Computed values

CeMnRu2Si2 (Cmmm) | DFT-r2SCAN | ΔHf -0.65 eV atom⁻¹
CsFePO4 (Pnma) | r2SCAN+rVV10 | ΔHf -2.20 eV atom⁻¹
Ra2YInO5 (Ima2) | DFT-PBEsol | ΔHf -2.58 eV atom⁻¹
NaI4Br5 (I-4) | DFT-PBE | ΔHf -0.34 eV atom⁻¹
LiBi3O4Cl2 (Amm2) | r2SCANh | ΔHf -1.52 eV atom⁻¹
K2AgCuCl6 (P21/c) | r2SCAN+rVV10 | ΔHf -1.37 eV atom⁻¹
Ba2MnSbO6 (R-3m) | r2SCAN+U | ΔHf -2.49 eV atom⁻¹
TaMoCN (P3m1) | DFT-PBE | ΔHf -0.56 eV atom⁻¹